Simulation summary

We ran r2SCAN on SrIrPdGaSn (P4/nmm) and found that its ε2 at 3 eV excluding the intraband (Drude) term is 7.4 and its ε2 at 5 eV excluding the intraband (Drude) term is 6.8.

We ran r2SCAN on AlIrPtZn (#99) and found that its plasma frequency is 5.31 eV, its rms electron group velocity at EF is 9.02 ×10⁵ m/s, its figure of merit ρ0λ is 16.8 ×10⁻¹⁶ Ω m², its lowest plasma frequency ωp is 4.60 eV, its largest principal value of ωp is 5.63 eV and its ρλ along the most favorable axis is 14.1 ×10⁻¹⁶ Ω m².

When Al2PZr6 (#189) is calculated with r2SCAN, the mean Bader basin volume V_Bader of Zr is 18.7 Å³, the mean Bader basin volume V_Bader of Al is 24.6 Å³ and the mean Bader basin volume V_Bader of P is 22.7 Å³.

We ran r2SCAN+rVV10 on Ca2SnS4 (Pnma) and found that its mh* (∥ a) is 1.0 m₀, its hole mass along the b-axis is 1.2 m₀ and its effective hole mass along the crystallographic c axis is 2.4 m₀.